First-principles data

1. cubic diamond (carbon), point defect O(C), 1E20 defects/cc, defect charge +2, free-carrier scattering off: PBEsol (partly with r²SCAN force constants) + T-matrix and Boltzmann transport (remark: the same calculation in r2SCAN missed its lab check on dopants that give free carriers; from a small supercell, whose images affect the defect strongly) mean phonon-defect scattering rate from the force-constant change alone (4 THz) 2.0 ns⁻¹, mean phonon-defect scattering rate from the force-constant change alone (6 THz) 21 ns⁻¹, mean phonon-defect scattering rate from the force-constant change alone (8 THz) 410 ns⁻¹, mean phonon-defect scattering rate from the force-constant change alone (12 THz) 65 ns⁻¹, mean phonon-defect scattering rate from the force-constant change alone (16 THz) 40 ns⁻¹, mean phonon-defect scattering rate from the force-constant change alone (24 THz) 62 ns⁻¹
2. reaction Mo((CH3)3CN)2(N(CH3)2)2* → Mo((CH3)3CN)(N(CH3)2)2* + (CH3)3CN* on Mo/N-terminated β-Mo2N(001): RPBE//rev-vdW-DF2 (remark: this method puts whole depositions too far uphill) reaction energy (each species adsorbed separately) -0.31 eV
3. amorphous indium gallium zinc oxide with an atomic ratio of In:Ga:Zn = 3:1:2, O atom (of a hydroxyl; neighbours Ga at 1.91 Å (which has 5 O), Zn at 2.02 Å (4 O); H at 0.989 Å; 0.99 Å from the defect) at interstitial H (charge -1; as a hydroxyl; nearest metals Zn at 2.3 Å, Ga at 2.4 Å, Zn at 2.7 Å, In at 2.8 Å and Ga at 2.8 Å): HSE06 on r²SCAN geometries (remark: such values missed their lab check; a learned potential made the glass; it may ionize in a larger cell; metals trap two of the electrons, and in HSE06 such forms are almost never as stable as charge +1; includes a lasting rearrangement of the glass) quadrupole coupling C_Q of ¹⁷O -4.95 MHz, field-gradient asymmetry η 0.28
4. gaseous NbF5(AsH3), name: (arsine)pentafluoroniobium: ωB97M-V without VV10//ωB97X-D3(BJ) (remark: not checked against measurements) mean static electronic polarizability 11.1 Å³
5. amorphous In-Ga-Zn oxide (In:Ga:Zn = 5:1:3), Ga atom (neighbours O at 1.80, 1.81, 1.82 and 1.96 Å; nearest metal Ga at 3.02 Å; 2.63 Å from the defect) at interstitial H (charge +1; as a hydroxyl; nearest metals Zn at 2.4 Å, In at 2.6 Å, Ga at 2.6 Å, In at 2.8 Å and In at 3.1 Å): DFT-r2SCAN (remark: not checked against measurements; a learned potential made the glass; without the cell's charged background, about 0.2 eV higher per unit of positive charge; with the core hole its sign may differ) initial-state Ga 1s binding-energy shift (relative to its element's mean in the defect-free film) 0.04 eV, initial-state Ga 1s binding-energy shift (relative to the same atom without the defect) 0.32 eV
6. gaseous NbO(NH2)3⁺, doublet, cation of: triamidooxoniobium: ωB97X-D3(BJ) Nb-O distance 1.671 Å, shortest Nb-N distance (center to ligand) 1.950 Å, longest Nb-N distance (center to ligand) 2.195 Å, smallest N-Nb-N angle 104 degrees, largest N-Nb-N angle 119 degrees, smallest N-Nb-O angle 103 degrees
7. S_Sn defect in a free-standing 1T-SnS₂ monolayer: DFT-HSE06 (remark: such values missed their lab check) transition level above valence band (+2/0) 0.60 eV, transition level below conduction band (+2/0) 1.92 eV, transition level relative to the vacuum level (+2/0) -6.84 eV
8. gas-phase ion-pair formation e⁻ + CH2C≡CH → CH2C⁺ + CH⁻ + e⁻, parent molecule: propargyl radical: PBE0-D3(BJ)//ωB97X-D3(BJ) (remark: not checked against measurements) thermochemical threshold energy at 0 K 16.91 eV
9. (101) surface of α-cristobalite SiO₂ with a single-silanol density of 4.9 nm⁻², etch step (*O)3Si(OCH3) + H2O(g) → (*O)2Si(OCH3)(OH) + *OH (H2O breaking the Si-O back bond), in-plane cell area of 1.63 nm²: transition-state theory on HSE06-D3(BJ)//r²SCAN+rVV10 with a CCSD(T) cluster correction (remark: r2SCAN+rVV10 missed its lab check on barriers) log10 of the rate of crossing the barrier in s⁻¹ (from the gas at 1 Torr, per free site, 25 °C) -20.6, log10 of the rate of crossing the barrier in s⁻¹ (from the gas at 1 Torr, per free site, 250 °C) -11.0, log10 of the rate of crossing the barrier in s⁻¹ (from the gas at 1 Torr, per free site, 600 °C) -5.8, log10 of the rate constant of crossing the barrier in s⁻¹ (from the adsorbed state, 25 °C) -19.8, log10 of the rate constant of crossing the barrier in s⁻¹ (from the adsorbed state, 250 °C) -6.0, log10 of the rate constant of crossing the barrier in s⁻¹ (from the adsorbed state, 600 °C) 1.3
10. gas-phase ion-pair dissociation e⁻ + SiF₄ → SiF₃⁺ + F⁻ + e⁻: ωB97M-V//ωB97X-D3(BJ) (remark: not checked against measurements) thermochemical threshold energy at 0 K 12.69 eV
11. gas-phase dissociation Nb(O)Me3⁻ → Nb(O)Me2⁻ + CH3: ωB97M-V//ωB97X-D3(BJ) (remark: not checked against measurements; a ground state's spin is unsure) dissociation energy at 0 K 2.78 eV
12. a stack of amorphous HfO2 between TiN(001) electrodes with 5.2 more O per nm², interface 2: DFT-HSE06 (remark: one small model of the interface; this method failed its lab check) electron barrier from the Fermi level to the oxide's CBM 3.01 eV